Computed values

AgCrP2Se6 (C2), sheet, 2 layers; PBE; valence band maximum below the vacuum level 5.16 eV
wurtzite ZnO (P63mc), (10-10) surface, 5.7 Å film; HSE06@PBE; conduction band minimum below the vacuum level 4.44 eV [experiment: electron affinity = 4.6 eV (single crystal, (10-10) face, sputtered and annealed, extrapolated to time zero after annealing, ARUPS)]
(001) tetragonal scheelite BVO surface (No. 88), 5.8 Å film; HSE03; calculated E_gap 3.70 eV
Hf2CSi (No. 44), O(C) defect, 1 in 8; r2SCAN; unit-cell edge length a 3.103 angstrom; unit-cell edge length b 7.531 angstrom; lattice constant c 5.054 angstrom; average distance from the impurity site to the 2 nearest atoms 2.147 angstrom; atomic volume change ΔΩ/Ω_0 1.672 %
VAl (P4/mmm), (110) surface, 7.6 Å film; PBEsol; WF 4.32 eV
InGa3Se4 (P3m1), Sn substituting for Ga (site 3 of 3), 16.7% Sn; LDA; calculated HOMO-LUMO energy gap ΔE_HL 0.000 eV
In3GaSbP3 (No. 160); r2SCAN; harmonic mean of the directional hole effective masses 0.119 m_e; G_Hill 33.63 GPa; Young's modulus (Voigt–Reuss–Hill average) 85.79 GPa; largest normal-mode wavenumber at the simulation cell's Brillouin-zone center 312.7 1/cm; alloy formation enthalpy from the P-43m parent compounds In4SbP3 and Ga4SbP3 15.96 meV per atom; isotropic Poisson ratio (VRH) 0.276
Bi4S4BrCl3 (Pm); PBE+D3(BJ); electron effective mass m* 0.48 m_e
NiAs2 (nickel diarsenide) (No. 2), Va(Ni)^{×} defect, 30-atom cell, Ni-rich; PET-OMat-S (machine-learned potential); defect formation energy 1.25 eV
alpha-cobalt (No. 194), Pt(Co) defect, 2.78% Pt; PBEsol; density of states within about 0.4 eV of the Fermi energy 0.966 states/eV per atom; spin polarization near the Fermi level -50.06 %; total spin moment m_s of the cell 56.35 Bohr magnetons; maximum spin magnetic moment on a single atom 1.619 Bohr magnetons
FeVTe4 (No. 187), Va(Te)^{×} defect (next to 3 Fe), 24-atom cell, from the pure elements; rev-vdW-DF2; defect formation energy 0.75 eV
Bi4O4TeSe (Cmmm); SevenNet-0 (machine-learned potential); ΔH_f -0.98 eV/atom
(010) WMo2AlN4 surface (No. 8), 7.7 Å film; r2SCAN+SOC; density of states within about 0.2 eV of the Fermi energy 0.349 states/eV per atom
(100) rutile-type chromium dioxide surface, 4.4 Å film; PBEsol; mean NN distance 1.782 angstrom; slab thickness between the outermost nuclei 3.868 angstrom; shortest interatomic contact 1.776 angstrom
Pt2NiCuAl5 (No. 156); PBEsol; lowest ω_opt(Γ) (< 0 if imaginary) 56.80 1/cm
(100) Cu3Ti-type Cu3Sn surface, 8.5 Å film; PET-OMat-S (machine-learned potential); surface energy per unit area 0.96 J/m²
Cd2Zn6S6TeSe (No. 6); Stillinger-Weber (force field); bulk modulus 83 GPa
NaGeNO (No. 29); PBEsol (remark: doubtful); harmonic mean of the directional hole effective masses 2.970 m_e
zinc-blende SiGe, In(Si) defect, 6.25% In; PBEsol; unit-cell edge length a 5.571 angstrom; average distance from the impurity site to the 4 nearest atoms 2.561 angstrom; atomic volume change ΔΩ/Ω_0 1.691 %
BiSb3S3Te3 (No. 8); PBE+D3(BJ); ΔH_f -0.25 eV/atom
MnPTe3, Ge(P) defect in a sheet, 1 in 6; r2SCAN (remark: doubtful); WF 4.80 eV
W2S3Se (No. 156), Va(W)^{×} defect (next to 6 S), 24-atom cell, from the pure elements; rev-vdW-DF2 (remark: doubtful: it includes the strain energy of another functional's geometry); defect formation energy 6.12 eV
paraguanajuatite (bismuth(III) selenide), isolated sheet, 2 layers; r2SCAN+D3(BJ); mean NN distance 2.895 angstrom; vertical height h between the lowest and highest atoms 16.77 angstrom; mean layer spacing 9.782 angstrom
LaSbTe (P4/nmm), (100) surface, 8.8 Å film; PBE; valence band maximum below the vacuum level 4.44 eV